1. AlN (space group P63/mmc), NiAs-type before relaxation: AM05 (remark: doubtful: it includes the strain energy of another functional's geometry) total energy per atom referenced to the wurtzite (B4) structure 259.3 meV/atom
2. cubic BP: GFN1-xTB (tight binding) total energy per atom referenced to the wurtzite (B4) structure -18.72 meV/atom
3. hawleyite (CdS): DFT-PBE (remark: doubtful: it includes the strain energy of another functional's geometry) total energy per atom referenced to the wurtzite (B4) structure 0.29 meV/atom
4. zinc-blende InN: PET-OMat-S (machine-learned potential) total energy per atom referenced to the wurtzite (B4) structure 4.96 meV/atom
5. c-BN: DFT (LDA) (remark: doubtful: it includes the strain energy of another functional's geometry) total energy per atom referenced to the wurtzite (B4) structure -18.01 meV/atom